Simulation summary

r2SCAN+rVV10 run on Sr2Cu3NiAs4 (P-4m2), neutral Ni-on-Cu antisite (4-fold site), 30-atom cell finished: near-Fermi-level density of states (DOS, window half-width ≈ 0.4 eV) = 0.443 states/eV per atom
DFT (PBEsol) run on MgLaPt (P31m) finished: near-Fermi-level density of states (DOS, window half-width ≈ 0.4 eV) = 0.709 states/eV per atom
r2SCAN meta-GGA run on Fe2Ni9Cu (P4/mmm) finished: near-Fermi-level density of states (DOS, window half-width ≈ 0.4 eV) = 0.696 states/eV per atom, spin polarization near EF = -60.23 %, maximum local spin moment = 3.095 μ_B
GAM run on Ta₅Si₃N (P6₃/mcm), neutral Ta vacancy (17-fold site), supercell of 36 atoms finished: near-Fermi-level density of states (DOS, window half-width ≈ 0.4 eV) = 0.413 states/eV per atom
DFT (PBEsol) run on WS₃ (P6/mmm) finished: near-Fermi-level density of states (DOS, window half-width ≈ 0.4 eV) = 0.500 states/eV per atom
HSE06 hybrid DFT run on Ruddlesden–Popper Sr₂LaMn₂O₇, neutral O vacancy (site 2 of 3), supercell of 48 atoms finished: near-Fermi-level density of states (DOS, window half-width ≈ 0.4 eV) = 0.058 states/eV per atom, spin polarization near EF = 99.79 %, net μ_spin per cell = 30 μ_B, maximum local spin moment = 3.552 μ_B
DFT (PBEsol) run on A15 Mo₃Ge (Pm3̄n), Sr replacing Mo, 1 of 24 replaced finished: near-Fermi-level density of states (DOS, window half-width ≈ 0.4 eV) = 0.514 states/eV per atom
r2SCAN meta-GGA run on La₂PdAs (Cmcm), neutral As vacancy, supercell of 32 atoms finished: near-Fermi-level density of states (DOS, window half-width ≈ 0.4 eV) = 0.704 states/eV per atom